Q: What does r2SCAN give for AgTeF5 [C2/c]?
A: The nearest-neighbour bond length d(Te–F) is 2.03 Å and the nearest-neighbour bond length d(Ag–F) is 2.32 Å.

Q: What does r2SCAN give for FrNp2F8 [C2/m]?
A: The nearest-neighbour bond length d(Np–F) is 2.33 Å and the nearest-neighbour bond length d(Fr–F) is 3.05 Å.

Task: estimate the r²SCAN+rVV10 result for ordered Rb0.5Li0.5USe2 [Cmcm].
Answer: nearest-neighbour bond length d(Li–Se) 2.49 Å, nearest-neighbour bond length d(U–Se) 2.92 Å and nearest-neighbour bond length d(Rb–Se) 3.37 Å

Task: estimate the r2SCAN result for Zr5Al3 [I4/mcm].
Answer: NN Al–Al separation 2.68 Å, NN Zr–Zr separation 2.68 Å and nearest-neighbour bond length d(Zr–Al) 2.90 Å

Q: What does r2SCAN give for LiSrRuF6 [P312]?
A: The nearest-neighbour bond length d(Ru–F) is 2.00 Å, the nearest-neighbour bond length d(Li–F) is 2.04 Å and the nearest-neighbour bond length d(Sr–F) is 2.42 Å.

Q: What does r²SCAN+rVV10 give for Ag2TcI6 [R-3]?
A: The nearest-neighbour bond length d(Tc–I) is 2.74 Å and the nearest-neighbour bond length d(Ag–I) is 2.95 Å.

Task: estimate the r2SCAN result for Pt7Ag4 [Cm].
Answer: nearest-neighbour bond length d(Pt–Ag) 2.75 Å, NN Pt–Pt separation 2.75 Å and NN Ag–Ag separation 2.76 Å

Task: estimate the r2SCAN result for Nb2Ru3Ir3 [Pmmm].
Answer: nearest-neighbour bond length d(Nb–Ru) 2.73 Å, NN Ir–Ir separation 2.74 Å and nearest-neighbour bond length d(Ru–Ir) 2.74 Å

Task: estimate the r2SCAN result for LaNi12 [I4/mmm].
Answer: NN Ni–Ni separation 2.33 Å and nearest-neighbour bond length d(La–Ni) 2.95 Å

Q: What does r²SCAN+rVV10 give for C20H18F4N2NiO6 [P-1]?
A: The nearest-neighbour bond length d(Ni–O) is 2.06 Å.

Task: estimate the r²SCAN+rVV10 result for Rb2NaVSe4 [Fddd].
Answer: nearest-neighbour bond length d(V–Se) 2.29 Å, nearest-neighbour bond length d(Na–Se) 2.80 Å and nearest-neighbour bond length d(Rb–Se) 3.44 Å

Q: What does r2SCAN give for CaTa2O(P4O13)(P2O7) [C2/m]?
A: The nearest-neighbour bond length d(P–O) is 1.47 Å, the nearest-neighbour bond length d(Ta–O) is 1.74 Å and the nearest-neighbour bond length d(Ca–O) is 2.28 Å.

Task: estimate the r2SCAN result for CsRe3O6F10 [P-1].
Answer: nearest-neighbour bond length d(Re–O) 1.67 Å, nearest-neighbour bond length d(Re–F) 1.85 Å and nearest-neighbour bond length d(Cs–F) 3.11 Å

Q: What does r²SCAN+rVV10 give for C8H5F6NO4S2 [Fdd2]?
A: The nearest-neighbour bond length d(C–H) is 1.08 Å, the nearest-neighbour bond length d(C–F) is 1.32 Å, the NN C–C separation is 1.39 Å, the nearest-neighbour bond length d(O–S) is 1.42 Å and the nearest-neighbour bond length d(C–N) is 1.46 Å.

Task: estimate the r2SCAN result for Sc4Ni2Cu3 [P-3m1].
Answer: NN Cu–Cu separation 2.52 Å, nearest-neighbour bond length d(Ni–Cu) 2.59 Å, nearest-neighbour bond length d(Sc–Ni) 2.61 Å and nearest-neighbour bond length d(Sc–Cu) 2.71 Å

Task: estimate the r2SCAN result for Y4PdGa3 [Pmm2].
Answer: NN Ga–Ga separation 2.63 Å, nearest-neighbour bond length d(Pd–Ga) 2.71 Å, nearest-neighbour bond length d(Y–Ga) 3.00 Å and nearest-neighbour bond length d(Y–Pd) 3.01 Å

Task: estimate the r2SCAN result for CrFeAs [F-43m].
Answer: nearest-neighbour bond length d(Cr–Fe) 2.45 Å and nearest-neighbour bond length d(Fe–As) 2.45 Å

Q: What does r2SCAN give for Y3Ir2PtIn3 [P-62m]?
A: The nearest-neighbour bond length d(Pt–In) is 2.77 Å, the nearest-neighbour bond length d(Ir–In) is 2.82 Å and the nearest-neighbour bond length d(Y–Ir) is 3.01 Å.

Task: estimate the r²SCAN+rVV10 result for Li2NpSbTe4 [P2/m].
Answer: nearest-neighbour bond length d(Li–Te) 3.00 Å, nearest-neighbour bond length d(Sb–Te) 3.09 Å and nearest-neighbour bond length d(Np–Te) 3.14 Å

Task: estimate the r2SCAN result for Ca3SF3 [R-3].
Answer: nearest-neighbour bond length d(Ca–F) 2.35 Å and nearest-neighbour bond length d(Ca–S) 2.81 Å

Q: What does r²SCAN+rVV10 give for BiSb5 [Cc]?
A: The NN Sb–Sb separation is 2.91 Å and the nearest-neighbour bond length d(Bi–Sb) is 3.00 Å.

Q: What does r2SCAN give for CsKU2O7 [P4/mmm]?
A: The nearest-neighbour bond length d(U–O) is 1.87 Å, the nearest-neighbour bond length d(K–O) is 2.92 Å and the nearest-neighbour bond length d(Cs–O) is 3.35 Å.

Q: What does r²SCAN+rVV10 give for PaI2Br2 [Pbam]?
A: The nearest-neighbour bond length d(Pa–Br) is 2.70 Å and the nearest-neighbour bond length d(Pa–I) is 3.09 Å.

Q: What does r2SCAN give for MoPd2Cu [P4/mmm]?
A: The nearest-neighbour bond length d(Pd–Cu) is 2.64 Å and the NN Mo–Mo separation is 2.74 Å.

Q: What does r2SCAN give for Ta2Nb5W [I4/mmm]?
A: The NN Nb–Nb separation is 2.82 Å, the nearest-neighbour bond length d(Nb–W) is 2.82 Å and the nearest-neighbour bond length d(Ta–Nb) is 2.86 Å.

Task: estimate the r2SCAN result for MgPt3B [C2].
Answer: nearest-neighbour bond length d(Pt–B) 2.06 Å, nearest-neighbour bond length d(Mg–B) 2.62 Å and nearest-neighbour bond length d(Mg–Pt) 2.67 Å

Task: estimate the r2SCAN result for NpZn3As3 [R-3].
Answer: nearest-neighbour bond length d(Zn–As) 2.50 Å and nearest-neighbour bond length d(Np–As) 2.98 Å

Task: estimate the r²SCAN+rVV10 result for Pb2SnS3 [Imm2].
Answer: nearest-neighbour bond length d(Sn–S) 2.80 Å and nearest-neighbour bond length d(Pb–S) 2.91 Å

Task: estimate the r2SCAN result for ZrAu3Al2 [P63/mmc].
Answer: nearest-neighbour bond length d(Au–Al) 2.61 Å and nearest-neighbour bond length d(Zr–Au) 2.93 Å

Task: estimate the r2SCAN result for K4ThPa3O12 [Im-3m].
Answer: nearest-neighbour bond length d(Pa–O) 2.12 Å, nearest-neighbour bond length d(Th–O) 2.28 Å and nearest-neighbour bond length d(K–O) 3.10 Å

Task: estimate the r2SCAN result for In5Te [Cmmm].
Answer: NN In–In separation 3.10 Å and nearest-neighbour bond length d(In–Te) 3.16 Å

Task: estimate the r2SCAN result for CeCdSn2 [P4/mmm].
Answer: nearest-neighbour bond length d(Cd–Sn) 3.28 Å and nearest-neighbour bond length d(Ce–Sn) 3.28 Å